Computed values

Within HSE06, CrNaK₃Cl₆ (space group R-3m) is found to have a total magnetic moment per atom of 0.36 μB per atom.
Within PBE+rVV10L+U, CdMnTe2 (space group Cmmm) is found to have a total magnetic moment per atom of 0.00 μB per atom.